We ran harmonic transition-state theory on optB88-vdW//rev-vdW-DF2 on the reaction SiH2I2* → SiH2I* + I* on Si-terminated tetragonal MoSi2(112) precovered with 4.0 N(CH3)2 per nm² (1.24 nm² cell) (remark: the same calculation in rev-vdW-DF2 missed its lab check on clean surfaces' barriers; the barrier may be too high, as the path starts above the reactants' lowest state; the surface itself rearranges; the layer rearranges into a higher form than its reference, and a lower one may exist; DFT didn't follow the whole path) and found that its log10 of the forward rate constant in s⁻¹ (200 °C) is -1.7, its log10 of the forward rate constant in s⁻¹ (300 °C) is 0.8, its log10 of the forward rate constant in s⁻¹ (400 °C) is 2.6, its log10 of the backward rate constant in s⁻¹ (300 °C, per site at unit coverages) is -5.5 and its log10 of the reaction probability per collision from the gas (300 °C, if the layer doesn't block it) is -11.4. We ran HSE06 hybrid DFT on Fe on Ga's site next to P on N's site in wurtzite GaN (space group P63mc) (charge -1, spin 2, about Cs symmetry, nucleus: Ga with 4 N at 1.90 to 1.96 Å, 3.22 Å from the atom with the most spin, mean of 2 alike) (remark: the isotropic part lacks core polarization) and found that its isotropic ⁶⁹Ga hyperfine coupling a is 10.3 MHz and its axial ⁶⁹Ga hyperfine coupling b (A∥ = a + 2b) is 0.73 MHz. When interstitial C next to a vacancy of Ti in TiSi2 (space group Cmcm) (in a hole beside the vacant site) is calculated with PBEsol + defect scattering theory (remark: not checked against measurements), the residual resistivity in the dilute limit (averaged over directions) is 85.2 μΩ cm per at.%. When a surface Ni atom (bonded to 4 Si, and to Mg of the adsorbate; level with the adsorbate-free surface's top heavy atom) beside adsorbed MgCp2 (with a ligand detached from its metal) on clean NiSi(010) (Pnma setting, b the shortest axis) (adsorption density 0.89 nm⁻²) is calculated with r²SCAN on r²SCAN+rVV10 geometries (remark: the thin slab distorts; the surface is metastable, as it has a lower form; partly dissociated, with a bond stretched by over 18%; at best metastable, as a reacted form is lower), the Bader charge of Ni (ground state) is -0.66 e and the Bader charge of Ni (with the core hole, counting its charge) is -0.22 e.